DFT results

| Crystal | System | Functional | Remark | Result |
|---|---|---|---|---|
| amorphous gallium-zinc oxide (1:2 Ga:Zn) | defect-free | LAK ΔSCF on r²SCAN geometries | such values missed their lab check; a learned potential made the glass | Δ⟨E_B(O 1s) − E_B(Ga 2p)⟩ relative to crystalline β-Ga2O3, mean of 7 quenched samples -0.10 eV; minimum over 7 quenched samples of the shift in mean BE(O 1s) − BE(Ga 2p) from crystalline β-Ga2O3 -0.21 eV; sample-minus-crystalline β-Ga2O3 shift in the mean O 1s − Ga 2p binding-energy difference, max over 7 quenched samples -0.01 eV; spread (1 SD) of the change in the mean O 1s − Ga 2p core-level binding energy separation among 7 quenched structures 0.07 eV; change in mean BE difference (O 1s minus Zn 2p) relative to crystalline ZnO, 7-sample quench average -0.22 eV; lowest value over 7 quenched samples of the change in the mean O 1s less Zn 2p binding-energy difference relative to crystalline ZnO -0.36 eV |
| amorphous indium-gallium oxide (1:2 In:Ga) | defect-free | LAK ΔSCF on r²SCAN geometries | such values missed their lab check; a learned potential made the glass | Δ⟨E_B(O 1s) − E_B(Ga 2p)⟩ relative to crystalline β-Ga2O3, mean of 8 quenched samples -0.22 eV; minimum over 8 quenched samples of the shift in mean BE(O 1s) − BE(Ga 2p) from crystalline β-Ga2O3 -0.31 eV; sample-minus-crystalline β-Ga2O3 shift in the mean O 1s − Ga 2p binding-energy difference, max over 8 quenched samples -0.07 eV; spread (1 SD) of the change in the mean O 1s − Ga 2p core-level binding energy separation among 8 quenched structures 0.09 eV; change in mean BE difference (O 1s minus In 3d) relative to crystalline In2O3, 8-sample quench average 0.21 eV; lowest value over 8 quenched samples of the change in the mean O 1s less In 3d binding-energy difference relative to crystalline In2O3 0.10 eV |